DFT results

Compound, Case, Functional, Remark, Result
"MoS₂ multilayer (6 layers, AbA/BcB/AbA/BcB/CaC/BcB stacking, bottom to top)", "stacking order: bottom → top, anions: uppercase", rev-vdW-DF2, not checked against measurements, average electrostatic potential at the atoms of layer 2 relative to those of layer 1 (layers numbered from the bottom) -51.5 mV; average electrostatic potential at the atoms of layer 3 relative to those of layer 2 (layers numbered from the bottom) 60.6 mV; average electrostatic potential at the atoms of layer 4 relative to those of layer 3 (layers numbered from the bottom) -62.3 mV; average electrostatic potential at the atoms of layer 5 relative to those of layer 4 (layers numbered from the bottom) -61.7 mV; average electrostatic potential at the atoms of layer 6 relative to those of layer 5 (layers numbered from the bottom) 51.4 mV
AbA–BcB–AbA–CaC–BcB–CaC-stacked 6-layer WS₂ slab, "stacking order: bottom → top, anions: uppercase", optB86b-vdW, not checked against measurements, average electrostatic potential at the atoms of layer 2 relative to those of layer 1 (layers numbered from the bottom) -48.9 mV; average electrostatic potential at the atoms of layer 3 relative to those of layer 2 (layers numbered from the bottom) 57.0 mV; average electrostatic potential at the atoms of layer 4 relative to those of layer 3 (layers numbered from the bottom) 57.7 mV; average electrostatic potential at the atoms of layer 5 relative to those of layer 4 (layers numbered from the bottom) 57.2 mV; average electrostatic potential at the atoms of layer 6 relative to those of layer 5 (layers numbered from the bottom) -64.0 mV
4-layer GaSe slab in the AbbA/CaaC/AbbA/BaaB stacking order, "stacking order: bottom → top, anions: uppercase", optB86b-vdW, not checked against measurements, average electrostatic potential at the atoms of layer 2 relative to those of layer 1 (layers numbered from the bottom) 36.5 mV; average electrostatic potential at the atoms of layer 3 relative to those of layer 2 (layers numbered from the bottom) -25.1 mV; average electrostatic potential at the atoms of layer 4 relative to those of layer 3 (layers numbered from the bottom) -11.0 mV
4-layer GaS with AbbA BccB CaaC BccB stacking, "stacking order: bottom → top, anions: uppercase", optB86b-vdW, not checked against measurements, average electrostatic potential at the atoms of layer 2 relative to those of layer 1 (layers numbered from the bottom) -8.3 mV; average electrostatic potential at the atoms of layer 3 relative to those of layer 2 (layers numbered from the bottom) -16.0 mV; average electrostatic potential at the atoms of layer 4 relative to those of layer 3 (layers numbered from the bottom) 8.3 mV